{"compound": "HfTa2C", "space_group": "Cmmm", "system": "Cmmm ordering, 44% unlike pairs", "method": "BEEF-vdW", "remark": "doubtful: it includes the strain energy of another functional's geometry", "energy relative to the Cmmm order with 67% unlike pairs [meV/atom]": 135.9}